rev-vdW-DF2 predicts that the band of the rock of SiH3 bonded to Si (2 modes per cell) at the reacting site after the step Si2H6(g) → SiH3* + SiH3* (at the two atoms of one dimer (bare Si and bare Ge)) on H/Si(001)-(2×1) (fully covered apart from the reacting sites) (simulation cell of 2.4 nm²) (remark: not checked against measurements; the product may have lower forms) has an infrared band strength per cell for out-of-plane polarisation of 1.5 km/mol.
r2SCAN+rVV10 predicts that the band of the Si-N stretch of NH2 bonded to Si (mixed with the motion of the slab's own bonds; one mode per cell) at the reacting site before the step N-MoF5* + N2H4 → N-MoF4(NHNH2)* + HF (earlier: MoF6 binds at N-H and loses F as HF; one surface proton had also moved) on (0001) surface of β-Si₃N₄ bearing 6.0 NH₂ and 6.0 NH per square nanometer (simulation cell of 1.5 nm²) (remark: not checked against measurements; less sure, as it couples to atoms that were held) has an infrared band strength per cell for out-of-plane polarisation of 20 km/mol.